First-principles data

wurtzite BeO (P6_3mc), -0.8% [0001] uniaxial strain
functional: DFT (PBE)
calculated energy band gap: 7.70 eV
experiment: unstrained BeO (P63mc): band gap 10.5 eV

Hf3ZrO8 (Amm2), +2% uniaxial strain along [001]
functional: GLLB-SC
calculated energy band gap: 7.67 eV